With r²SCAN, we obtain for ScMgPt [Pnma] a mean Bader effective charge QB of Sc of 1.61 e, a mean Bader effective charge QB of Mg of 1.50 e and a mean Bader effective charge QB of Pt of -3.11 e.
Calculations on BaAgN (barium silver nitride) [#12] with r2SCAN+rVV10 yield a mean Bader effective charge QB of Ag of -0.50 e, a mean Bader effective charge QB of Ba of 1.29 e and a mean Bader effective charge QB of N of -0.79 e.
With r2SCAN+U, we obtain for Rb₃NpF₇ (rubidium neptunium fluoride) [#8] a mean Bader effective charge QB of Rb of 0.91 e, a mean Bader effective charge QB of Np of 2.81 e and a mean Bader effective charge QB of F of -0.79 e.
With r²SCAN, we obtain for PtGeTe [#29] a mean Bader effective charge QB of Pt of -0.66 e, a mean Bader effective charge QB of Ge of 0.62 e and a mean Bader effective charge QB of Te of 0.05 e.
Calculations on LaY₂AlC (lanthanum yttrium aluminum carbide) [#123] with r²SCAN yield a mean Bader effective charge QB of La of 1.31 e, a mean Bader effective charge QB of Y of 1.56 e, a mean Bader effective charge QB of Al of -2.17 e and a mean Bader effective charge QB of C of -2.26 e.
Calculations on Ac₃Al₅SnO₁₄ (actinium aluminum tin oxide) [#150] with r²SCAN yield a mean Bader effective charge QB of Al of 2.56 e, a mean Bader effective charge QB of Ac of 2.35 e, a mean Bader effective charge QB of Sn of 2.58 e and a mean Bader effective charge QB of O of -1.60 e.
With r²SCAN, we obtain for the V-Mn-Ga compound V₃MnGa [#12] a mean Bader effective charge QB of V of 0.41 e, a mean Bader effective charge QB of Mn of -0.43 e and a mean Bader effective charge QB of Ga of -0.79 e.
Calculations on the Ta-Al compound Ta₃Al₂ [#213] with r²SCAN yield a mean Bader effective charge QB of Ta of -0.07 e and a mean Bader effective charge QB of Al of 0.10 e.
With r2SCAN+rVV10, we obtain for KBSe2 [R-3c] a mean Bader effective charge QB of K of 0.82 e, a mean Bader effective charge QB of B of 1.02 e and a mean Bader effective charge QB of Se of -0.92 e.
Calculations on VPdB (vanadium palladium boride) [#63] with r²SCAN yield a mean Bader effective charge QB of V of 1.30 e, a mean Bader effective charge QB of Pd of -0.49 e and a mean Bader effective charge QB of B of -0.82 e.
With r²SCAN, we obtain for LiPrGe₂ (lithium praseodymium germanide) [#62] a mean Bader effective charge QB of Li of 0.85 e, a mean Bader effective charge QB of Pr of 1.45 e and a mean Bader effective charge QB of Ge of -1.15 e.
With r2SCAN+U+rVV10, we obtain for Rb3MnIn3Br8 [R-3m] a mean Bader effective charge QB of Rb of 0.84 e, a mean Bader effective charge QB of Mn of 1.37 e, a mean Bader effective charge QB of In of 0.73 e and a mean Bader effective charge QB of Br of -0.76 e.
Calculations on NaCd2Cl5 [Cmcm] with r2SCAN+rVV10 yield a mean Bader effective charge QB of Na of 0.88 e, a mean Bader effective charge QB of Cd of 1.24 e and a mean Bader effective charge QB of Cl of -0.67 e.
Calculations on Ru2NbAl [P4/mmm] with r²SCAN yield a mean Bader effective charge QB of Ru of -1.60 e, a mean Bader effective charge QB of Nb of 1.31 e and a mean Bader effective charge QB of Al of 1.90 e.
Calculations on cubic ReO₃ [#221] with r²SCAN yield a mean Bader effective charge QB of Re of 2.98 e and a mean Bader effective charge QB of O of -0.99 e.
With r²SCAN, we obtain for the Ir-Pd-Pt compound IrPd₂Pt₆ [#12] a mean Bader effective charge QB of Ir of 0.10 e, a mean Bader effective charge QB of Pd of 0.11 e and a mean Bader effective charge QB of Pt of -0.05 e.